Simulation summary

r2SCAN+rVV10//rev-vdW-DF2 gives the reaction Ir(hfac)* + O* → Ir* + CF3C(O)2CHC(CF3)O* on Ir(111) (hfac: hexafluoroacetylacetonate) (remark: the same calculation in rev-vdW-DF2 missed its lab check; the saddle is only one stage's, and another may be higher; DFT didn't follow the whole path) a ΔE‡ from the separately adsorbed reactants of 2.01 eV.
PBEsol ΔSCF on r2SCAN+rVV10 geometries predicts that a surface Ga atom (bonded to 3 O, and to C of the adsorbate; 1.2 Å below the adsorbate-free surface's top heavy atom) beside intact adsorbed CF2 on bare a-InGaZnO<sub>4</sub> (surface coverage 0.86 nm⁻²) (remark: its lab check passed, but had no case like this; one small patch, and a learned potential made the glass; its calibration, in a metal, may not carry over; at best metastable, as a reacted form is lower; a bond of the surface opens) has an E<sub>B</sub>(Ga 2p3/2) (adsorbate-free surface E<sub>vac</sub> = 0, calibrated to one experimental line) of 1123.12 eV.
DFT-r2SCAN gives an O atom (bonded to 1 Ga and 2 Zn; 2.97 Å from the defect) at interstitial H (charge -1; as a hydroxyl; nearest metals Zn at 2.3 Å, Ga at 2.3 Å, Ga at 2.5 Å, Ga at 3.2 Å and Zn at 3.3 Å) in non-crystalline Ga-Zn oxide of metal composition Ga:Zn = 1:1 (remark: not checked against measurements; a learned potential made the glass; it may ionize in a larger cell; metals trap two of the electrons, and in HSE06 such forms are almost never as stable as charge +1; includes a lasting rearrangement of the glass; without the cell's charged background, about 0.2 eV higher per unit of positive charge; with the core hole its sign may differ) an initial-state ΔBE(O 1s) vs. the O mean in the defect-free film of -0.13 eV and an initial-state oxygen 1s core-electron binding energy minus that of the same atom without the defect of 0.28 eV.
r2SCAN+rVV10 gives an isolated Mo adatom on Cu(111) with 25% Ag in the top layer (remark: this method missed its lab check on metal adatoms; the added element's arrangement is assumed) an E<sub>b</sub> of the adatom relative to the free atom (negative = bound) of -2.741 eV.
HSE06 on r2SCAN+rVV10 geometries gives a vacancy of O at the head-to-tail 90° domain wall on (011) in polar orthorhombic (Pca21) HfO2 (a twin that exchanges b and c, by the operation (a,c,b), charge 0, defect at (0.25, 0.75, 0.75) of the non-polar parent's cell, 3-fold O site, one defect per 74 Å² of wall, wall moving with oxygen staying in its cation tetrahedron) (remark: not checked against measurements; the wall slides freely from some places) a largest overall uphill energy for the domain wall to get past the defect, easier of the two directions of 0.313 eV and an overall activation energy for the domain wall to cross the defect, harder direction of 0.313 eV.
transition-state theory on HSE06-D3(BJ)//r2SCAN+rVV10 predicts that the reaction O-H* + Hf(NMe2)4 → O-Hf(NMe2)3* + HNMe2 (Hf(NMe2)4 = tetrakis(dimethylamido)hafnium) at a full inhibitor layer of (3-aminopropyl)triethoxysilane (bound by APTES + H* → SiC7H18NO2* + C2H6O; 1.4 per nm²), less one molecule per cell, on amorphous SiO<sub>2</sub> film surface with an areal OH density of 4.1/nm² (surface cell area 1.45 nm², p = 10 Pa) (remark: not checked against measurements; from a constrained structure, not a true saddle; one patch of a glass that a learned potential made; the slab has a lower form; with estimated vibrations) has a log10 of the net turnover frequency in s⁻¹ at 150 °C, neglecting competing reactions of 4.1, a log10 of the net turnover frequency in s⁻¹ at 250 °C, neglecting competing reactions of 4.0 and a log10 of the net turnover frequency in s⁻¹ at 350 °C, neglecting competing reactions of 3.3.
a mean-field microkinetic model on rev-vdW-DF2 (worse than guessing on published processes) gives thermal ALD of NiSi2 on Si-terminated NiSi2(111) from Ni(dmap)2, then Si2H6 (doses: 10 Pa for 2 s then 100 Pa for 10 s, with 5 s purges, dmap: 1-dimethylamino-2-propoxide) (remark: this model missed its lab check; growth from the precursor alone may be false; the model has no sink for the precursor's carbon, so any that stays limits growth; saturation is unsure, as dense layers rebuild the surface; no growth of NiSi2, with solid SiO2 favoured; that may be false, as this functional puts deposition too far uphill; not yet steady) a net Ni atom uptake per ALD cycle at 100 °C of 0.00 atoms/nm² and a net Si atom uptake per ALD cycle at 100 °C of 0.00 atoms/nm².
harmonic transition-state theory on optB88-vdW//rev-vdW-DF2 predicts that Al(CH<sub>3</sub>)<sub>2</sub>I* → Al(CH<sub>3</sub>)<sub>2</sub>* + I* on Mo(111) (remark: the same calculation in rev-vdW-DF2 missed its lab check on barriers) has a log10(k<sub>f</sub>/s⁻¹) at 200 °C of 11.5, a log10(k<sub>f</sub>/s⁻¹) at 300 °C of 11.6, a log10(k<sub>f</sub>/s⁻¹) at 400 °C of 11.7, a log10 of the reverse reaction rate per site in s⁻¹ at unit coverages and 300 °C of 7.4 and a log10 of the reactive sticking coefficient at 300 °C of 0.0.
ωB97M-V//ωB97X-D3(BJ) predicts that gaseous B(tBu)Cl2 (name: (tert-butyl)dichloroborane) has a weight of B-centered 2p orbitals in the relaxed anion's excess-electron orbital of 53 %, a weight of Cl-centered 3p orbitals in the relaxed anion's excess-electron orbital of 17 %, a weight of B-centered 2s orbitals in the relaxed anion's excess-electron orbital of 12 %, a fraction of the relaxed anion's excess-electron orbital outside the occupied free-atom shells of 11 % and a √⟨r²⟩ of the excess-electron orbital at the anion's equilibrium structure of 1.9 Å.
DLPNO-CCSD(T)/CBS//B3LYP-D4 plus ωB97M-V/SMD solvation gives the aqueous cleavage of the Si-N bond of Si(OH)3-N(SiH3)2 (a cluster model of silicon nitride) by water (3 further explicit waters, in pure water, associative path) (remark: this method missed its lab check) a reactant-complex free energy at 25 °C, referenced to the free reactants of 14.1 kJ/mol, a Gibbs free energy at 25 °C of adduct intermediate Int1 referenced to the infinitely separated reactants of 107.1 kJ/mol, a G<sub>rel</sub> of the 2nd TS (H transfer, 25 °C, reference: reactants at infinite separation) of 115.0 kJ/mol, a Gibbs free energy of the second intermediate (adduct) relative to the separated reactants at 25 °C of 55.1 kJ/mol, a Gibbs free energy of TS3 (Si-N bond cleavage) relative to the separated reactants at 25 °C of 56.3 kJ/mol and a ΔG of the product complex vs. separated reactants (25 °C) of -9.1 kJ/mol.
DFT-r2SCAN gives the H<sub>i</sub>–C<sub>i</sub> complex in diamond (C) (charge-state-specific ground-state geometry) a relaxation volume ΔV<sub>rel</sub> of the -1 charge state, Fermi energy at the valence band edge of 13.3 Å3, a relaxation volume ΔV<sub>rel</sub> of the -1 charge state, Fermi energy at the conduction band edge of 12.4 Å3, a biaxial strain coefficient of the defect formation energy ((001) plane, tensile positive), lowest value over all orientations, charge state -1, Fermi energy at the valence-band edge of -875 meV/%, a biaxial strain coefficient of the defect formation energy ((001) plane, tensile positive), highest value over all orientations, charge state -1, Fermi energy at the valence-band edge of -252 meV/%, a dE_f/dε for uniaxial stress ∥ [110] (ε > 0 in tension, q = -1, E<sub>F</sub> = E<sub>VBM</sub>, min. over orientations) of -453 meV/% and a max ∂E<sub>form</sub>/∂ε for [110] uniaxial stress, tension positive, maximum taken over orientations, charge state q = -1, ε<sub>F</sub> = VBM of -112 meV/%.
DD-RSH-CAM predicts that Ru<sub>i</sub> in zinc-blende BN (remark: a lower state may be missing; not converged with the cell's size; less sure for a partly filled d or f shell; this method missed its lab check) has a transition level ε(−/0) measured from the VBM of 5.26 eV, a transition level ε(−/0) measured down from the CBM of 1.29 eV, a transition level ε(2−/−) measured from the VBM of 5.86 eV and a transition level ε(2−/−) measured down from the CBM of 0.68 eV.
harmonic transition-state theory on rev-vdW-DF2 predicts that the reaction Ru(C2H5)Cp(CO)2* → Ru(CH3CH)Cp(CO)2* + H* on Ru(10-11) (remark: this method missed its lab check on barriers) has a log10(k<sub>f</sub>/s⁻¹) at 200 °C of 10.2, a log10(k<sub>f</sub>/s⁻¹) at 300 °C of 10.7, a log10(k<sub>f</sub>/s⁻¹) at 400 °C of 11.1, a log10 of the reverse reaction rate per site in s⁻¹ at unit coverages and 300 °C of -3.5 and a log10 of the reactive sticking coefficient at 300 °C of 0.0.
r2SCAN+rVV10//rev-vdW-DF2 predicts that AlH(CH3)2F adsorbed on Al-terminated γ-TiAl(110) (remark: the same calculation in rev-vdW-DF2 missed its lab check; some starts fell apart, so it may be short-lived; the slab's lower magnetic state isn't used) has an E<sub>form</sub> using solid Al and CH<sub>4</sub>, HF and H<sub>2</sub> gases as references of -1.59 eV.
LAK on r2SCAN geometries predicts that a Zn atom (bonded to 4 O; 2.39 Å from the defect) at interstitial H (charge -1; as a hydroxyl; nearest metals Zn at 2.3 Å, Zn at 2.4 Å, Zn at 2.4 Å, Zn at 2.5 Å and In at 2.8 Å) in non-crystalline In-Zn oxide of metal composition In:Zn = 1:5 (remark: such values missed their lab check; a learned potential made the glass; it may ionize in a larger cell; metals trap two of the electrons, and in HSE06 such forms are almost never as stable as charge +1) has a C_Q(⁶⁷Zn) of 22.5 MHz.
r2SCAN + spin-orbit coupling predicts that Heusler LuNi<sub>2</sub>Sn (r²SCAN geometry) has a product of bulk resistivity and electron mean free path, ρ₀λ, for constant mean free path of 13.1 ×10⁻¹⁶ Ω m².
r2SCAN + T-matrix and Boltzmann transport predicts that Si on Sn's site in rutile SnO2 (space group P42/mnm) (neutral, 1e20 defects/cm³, averaged over directions) (remark: this method missed its lab check) has a phonon thermal conductivity degradation (T = 300 K) of 19 % and an added lattice thermal resistivity Δ(1/κ<sub>L</sub>) at 300 K of 4.9 m K/kW.
rev-vdW-DF2 gives the reaction H2O* → OH* + H* on Rh(111) (remark: this method missed its lab check) a reaction barrier measured from the adsorbed reactant of 0.92 eV and an energy of the activated complex relative to the reactant in the gas phase of 0.41 eV.
HSE06-D3//r2SCAN+rVV10 gives MoCl5 adsorbed on hydroxylated monoclinic ZrO2(-111), with 4.5 bridging OH per nm² (coverage 0.75 per nm², intact) (remark: not checked against measurements; a bond of the surface opens) an E<sub>slab</sub>+ads − E<sub>slab</sub> − E<sub>ads</sub>,free of -3.70 eV.
HSE06+rVV10 on r2SCAN+rVV10 geometries predicts that one Re atom on a substrate-free 1H-MoS<sub>2</sub> single layer with an isolated S vacancy in the upper atomic plane of S (at the site where it settles coming from above, 80 atoms per repeat unit of the sheet) has a HOMO energy relative to the vacuum level on the atom's side of -6.12 eV and a lowest unoccupied level relative to vacuum on the atom side of -4.10 eV.
PBEsol + Boltzmann transport with a constant mean free path predicts that PdPb2 (space group I4/mcm) (r2SCAN structure) (remark: the same calculation in r2SCAN missed its lab check) has an effective carrier density derived from the magnitude of the averaged Hall coefficient at 295 K of 4.11 ×10²² cm⁻³ and a Hall mobility per nm of mean free path at 295 K of 1.24 cm²/Vs.
DFT-HSE06 gives monoclinic ZrO<sub>2</sub> (P21/c) alloyed with Y and V at 9.38% and 9.38% of the metal sites, respectively (fully relaxed, single Zr<sub>26</sub>Y<sub>3</sub>V<sub>3</sub>O<sub>64</sub> SQS) (remark: not checked against measurements) a calculated energy band gap (counting any defect levels) of 3.72 eV.
transition-state theory with Eckart tunneling on PW6B95-D3(BJ)//ωB97X-D3(BJ) predicts that the abstraction reaction Ni(dmap)2(g) + H(g) → Ni(CH<sub>3</sub>N(CH<sub>3</sub>)CH<sub>2</sub>CH(CH<sub>2</sub>)O)(dmap)(g) + H<sub>2</sub>(g) (dmap: 1-dimethylamino-2-propoxide) (remark: not checked against measurements; spin-contaminated) has a log10 rate constant (cm3 molecule-1 s-1, 100 °C, high-P limit) of -14.6, a log10 rate constant (cm3 molecule-1 s-1, 200 °C, high-P limit) of -13.8, a log10 rate constant (cm3 molecule-1 s-1, 300 °C, high-P limit) of -13.2 and a log10 rate constant (cm3 molecule-1 s-1, 400 °C, high-P limit) of -12.7.
DFT (LDA) gives tetragonal (P42/nmc) HfO<sub>2</sub> co-doped with Y on 12.5% and Ti on 6.25% of the cation sites, with compensating vacancies on 3.12% of the O sites (fully relaxed, single Hf<sub>26</sub>Y<sub>4</sub>Ti<sub>2</sub>O<sub>62</sub> SQS) (remark: the same calculation in r2SCAN+rVV10 missed its lab check; the tetragonal cell is distorted, and is tetragonal only on average) an average clamped static dielectric constant of 29.0, a lowest principal static dielectric constant at constant strain of 26.1, an ε<sub>2</sub>^S (static, ε<sub>1</sub>^S ≤ ε<sub>2</sub>^S ≤ ε<sub>3</sub>^S, principal values) of 30.2 and a largest principal static relative permittivity ε^S of 30.7.
transition-state theory on r2SCAN on r2SCAN+rVV10 geometries predicts that one NO molecule in organosilicate glass (SiCOH) with CH3/Si = 2/3 (Si<sub>27</sub>C<sub>18</sub>O<sub>45</sub>H<sub>54</sub> model) (remark: not checked against measurements; the glass is a bond-switching model; the search can miss sites where the gas takes an electron or reacts; uncertain by an order of magnitude or more; a real film may be far more permeable; in some cells one of the path's saddles is unconfirmed, so the barrier may be too low, or the top is approximate, as no saddle converged, or what the saddle joins is unconfirmed) has a log10 P (P in mol m⁻¹ s⁻¹ Pa⁻¹, dilute gas, 25 °C, median of 5 cells) of -19.4, a log10 P (P in mol m⁻¹ s⁻¹ Pa⁻¹, dilute gas, 200 °C, median of 5 cells) of -17.6 and a log10 P (P in mol m⁻¹ s⁻¹ Pa⁻¹, dilute gas, 400 °C, median of 5 cells) of -16.6.
PBEsol on r2SCAN geometries gives an interstitial Ru in p-OSG (SiCOH), CH3/Si = 2/3 (q = +1, mean over supercells) (remark: not checked against measurements; the glass is a bond-switching model; a saddle is unconfirmed) a ΔE‡ for 10 Å migration from the lowest-energy site of 0.97 eV.
DFT-HSE06 predicts that W<sub>Mo</sub> in 2H-MoTe<sub>2</sub> (space group P6<sub>3</sub>/mmc) (remark: a further charge may be stable) has a stable dopant charge state q (the only one) of 0.00 e.
r2SCAN+rVV10 on rescaled r2SCAN geometries predicts that fluorine trapped by the gold vacancy in AuAl<sub>2</sub> intermetallic (space group Fm-3m) (vacancy creation plus F insertion beside 2 Al, HF dissociating to supply F and give off H<sub>2</sub>, removed Au at the pure element's chemical potential) (remark: not checked against measurements) has a solution energy without ZPE correction of 1.96 eV and a dissolution energy with r2SCAN zero-point correction of 1.89 eV.
DFT-r2SCAN gives an O atom (bonded to 1 In and 3 Ga; 3.16 Å from the defect) at an O vacancy (charge 0; the missing O was bonded to 1 In and 2 Ga; nearest metals Ga at 1.6 Å, Ga at 1.7 Å, In at 2.2 Å, In at 3.3 Å and Ga at 3.5 Å) in non-crystalline In-Ga oxide of metal composition In:Ga = 1:2 (remark: such values missed their lab check; a learned potential made the glass) a C_Q(¹⁷O) of 2.07 MHz and an electric field gradient asymmetry parameter of 0.58.
HSE06 on r2SCAN geometries gives a Zn atom (bonded to 4 O at 1.95 to 2.13 Å) in amorphous In-Ga-Zn oxide (In:Ga:Zn = 3:1:1) (defect-free, quenched sample 1) (remark: such values missed their lab check; a learned potential made the glass) a C_Q(⁶⁷Zn) of 25.1 MHz.
transition-state theory on HSE06-D3(BJ)//r2SCAN+rVV10 predicts that the reaction C6H11O* + H* → C6H12O at a full inhibitor layer of 3-hexyne (bound by hexyne + H* → C6H11*; 2.8 per nm²) on Cu2O(100) with 5.6 bridging OH per nm² (a model of copper's native oxide) (1.43 nm² cell) (remark: r2SCAN+rVV10 missed its lab check on layers' densities and losses) has an Arrhenius activation energy for the forward reaction (250 °C) of 1.52 eV, a log10[k₊ (s⁻¹)] for the forward reaction at 250 °C of -2.4, a log10 of the rate constant of the reverse reaction in s⁻¹ at 250 °C of 12.9, an E<sub>a</sub> for desorption of the gaseous product (Arrhenius, 250 °C) of 1.44 eV and a 250 °C desorption rate constant of the gaseous product, as log10(k/s⁻¹) of 5.3.
optB88-vdW//rev-vdW-DF2 gives Ta(CH<sub>3</sub>)<sub>3</sub>Cl<sub>2</sub>(ad) + Al(N(CH<sub>3</sub>)<sub>2</sub>)3(ad) → Ta(CH<sub>3</sub>)<sub>3</sub>Cl(ad) + Al(N(CH<sub>3</sub>)<sub>2</sub>)3Cl(ad) on Al<sub>3</sub>Ta(110) (Al-terminated) (remark: the same calculation in rev-vdW-DF2 missed its lab check; an adsorbed state has a lower form, perhaps behind a barrier) a ΔE‡ from the separately adsorbed reactants of 0.46 eV.